| Compound | Case | Method | Remark | C_Q(⁶⁷Zn) [MHz] |
|---|---|---|---|---|
| a-InGaZnO4 cooled at a rate of 270 × 10¹² K/s | Zn atom (bonded to 4 O at 2.00 to 2.10 Å), defect-free, quenched sample 5 | r2SCAN with semicore states | such values missed their lab check; a learned potential made the glass | 15.6 |
| amorphous In-Zn oxide (In:Zn = 1:2) | Zn atom (bonded to 4 O; 3.92 Å from the defect) at an O vacancy (charge 0; the missing O was bonded to 2 In and 2 Zn; nearest metals In at 1.5 Å, Zn at 1.9 Å, In at 2.6 Å, Zn at 3.0 Å and Zn at 3.0 Å) | LAK on r2SCAN geometries | such values missed their lab check; a learned potential made the glass | 33.6 |